{"compound": "SrNi2Sb2", "space_group": "I4/mmm", "system": "(001) surface, no spin", "method": "r2SCAN+rVV10", "vacuum work function [eV]": 2.5}